First-principles data

- monoclinic ordered In$_{0.75}$Ga$_{0.25}$P (Cm, monoclinic), +0.5% isotropic strain within the (100) plane: GGA-PBE first-shell In bond distance (max.) 2.610 Å, ε$_{⊥}$ (normal to the (100) plane) -0.235 %
- orthorhombic ordered In$_{0.5}$Ga$_{0.5}$P$_{0.5}$Sb$_{0.5}$ (Pmm2, orthorhombic): GGA-PBE first-shell In bond distance (max.) 2.802 Å
- In2GaAlAs4 (Pmm2), +1.5% biaxial strain in the (100) plane: GGA-PBE first-shell In bond distance (max.) 2.678 Å, ε$_{⊥}$ (normal to the (100) plane) -0.885 %
- monoclinic ordered In$_{0.75}$Al$_{0.25}$P$_{0.5}$As$_{0.5}$ (Cm, monoclinic), -2% isotropic strain within the (001) plane: GGA-PBEsol first-shell In bond distance (max.) 2.652 Å, ε$_{⊥}$ (normal to the (001) plane) 1.846 %
- orthorhombic Ba$_{5}$In$_{4}$S$_{7}$Te$_{4}$ (Imm2, orthorhombic), +2% isotropic strain within the (001) plane: GGA-PBEsol first-shell In bond distance (max.) 2.810 Å, ε$_{⊥}$ (normal to the (001) plane) -1.583 %
- monoclinic ordered In$_{0.5}$Al$_{0.5}$N (Cm, monoclinic), -1.5% [100] uniaxial strain: DFT-LDA first-shell In bond distance (max.) 2.151 Å, avg. transverse strain ε$_{T}$ 0.436 %
- In4PAs2Sb (Amm2), -0.8% uniaxial strain along [010]: GGA-PBE first-shell In bond distance (max.) 2.807 Å, avg. transverse strain ε$_{T}$ 0.216 %
- monoclinic ordered In$_{0.5}$Ga$_{0.5}$As$_{0.75}$Sb$_{0.25}$ (Pm, monoclinic), +1% isotropic strain within the (001) plane: GGA-PBEsol first-shell In bond distance (max.) 2.792 Å, ε$_{⊥}$ (normal to the (001) plane) -0.597 %
- InAl7N8 (Cm), +0.8% uniaxial strain along [100]: GGA-PBEsol first-shell In bond distance (max.) 2.142 Å, avg. transverse strain ε$_{T}$ -0.185 %
- monoclinic In$_{3}$Se$_{2}$S (Cm, monoclinic), -3% isotropic strain within the (001) plane: PBE+D3(BJ) first-shell In bond distance (max.) 2.789 Å, ε$_{⊥}$ (normal to the (001) plane) 2.184 %
- orthorhombic InSbSeTe$_{2}$ (Imm2, orthorhombic), -1.2% isotropic strain within the (001) plane: GGA-PBEsol first-shell In bond distance (max.) 3.161 Å, ε$_{⊥}$ (normal to the (001) plane) 1.117 %
- orthorhombic indium tantalate (Cmmm, orthorhombic), +1% isotropic strain within the (100) plane: GGA-PBE first-shell In bond distance (max.) 2.309 Å, ε$_{⊥}$ (normal to the (100) plane) -0.377 %